MS-PBEl predicts that a sheet of SnBr2 (space group P-3m1) (4 layers) has an ionization energy of 6.28 eV.